{"compound": "YNi2Sb", "space_group": "P63/mmc", "method": "MS-PBEl", "density of states within about 0.4 eV of the Fermi level [states/eV per atom]": 0.622}
{"compound": "Ag₅Pd₅Sn₂", "space_group": "Pmma, No. 51", "system": "(2+2) SL", "method": "rMS-RPBEl", "density of states within about 0.4 eV of the Fermi level [states/eV per atom]": 0.386}
{"compound": "Mg₄RhNiAuAg", "space_group": "P3m1, No. 156", "system": "(3+3) SL", "method": "PBEsol", "density of states within about 0.4 eV of the Fermi level [states/eV per atom]": 0.409}
{"compound": "CaFe2Ni3", "space_group": "P6/mmm", "method": "LDA", "density of states within about 0.4 eV of the Fermi level [states/eV per atom]": 0.865, "spin polarisation near the Fermi level [%]": -61.34, "largest spin moment on one atom [μB]": 2.627}
{"compound": "YZrCo₂Al", "space_group": "Imm2, No. 44", "method": "r2SCAN+rVV10", "density of states within about 0.4 eV of the Fermi level [states/eV per atom]": 0.899}
{"compound": "TiMnV4Mo2", "space_group": "Pmmm", "system": "1 + 1 superlattice", "method": "r2SCAN", "density of states within about 0.4 eV of the Fermi level [states/eV per atom]": 1.048}
{"compound": "RuC (ruthenium monocarbide)", "space_group": "P6̄m2, No. 187", "method": "TPSS", "density of states within about 0.4 eV of the Fermi level [states/eV per atom]": 0.608}
{"compound": "WRh2", "space_group": "Cmcm", "method": "r2SCAN", "density of states within about 0.4 eV of the Fermi level [states/eV per atom]": 0.690}
{"compound": "WFePt₂", "space_group": "P4/mmm, No. 123", "method": "LDA+SOC", "density of states within about 0.4 eV of the Fermi level [states/eV per atom]": 0.763, "largest spin moment on one atom [μB]": 2.759, "largest orbital moment on one atom, in size [μB]": 0.073}
{"compound": "Hf₃Zr₃CN", "space_group": "P312, No. 149", "system": "(2+2) SL", "method": "MS-B86bl", "density of states within about 0.4 eV of the Fermi level [states/eV per atom]": 0.743}
{"compound": "alpha-VIr", "space_group": "Cmmm", "method": "rev-vdW-DF2", "density of states within about 0.4 eV of the Fermi level [states/eV per atom]": 0.733}
{"compound": "PdCu₃", "space_group": "I4/mmm, No. 139", "method": "r2SCAN", "density of states within about 0.4 eV of the Fermi level [states/eV per atom]": 0.310}
{"compound": "Y2Co3RuSi2Ge2", "space_group": "Pmm2", "system": "1 + 1 superlattice", "method": "PBEsol", "density of states within about 0.4 eV of the Fermi level [states/eV per atom]": 0.627, "spin polarisation near the Fermi level [%]": 4.38}
{"compound": "α′-Ag₃In", "space_group": "Pm3̄m, No. 221", "method": "SG4", "density of states within about 0.4 eV of the Fermi level [states/eV per atom]": 0.293}
{"compound": "SnTe2", "space_group": "P-3m1", "method": "optPBE-vdW", "density of states within about 0.4 eV of the Fermi level [states/eV per atom]": 0.641}
{"compound": "TaAu₃Zn₂", "space_group": "P4/mmm, No. 123", "method": "v2-sregTM", "density of states within about 0.4 eV of the Fermi level [states/eV per atom]": 0.391}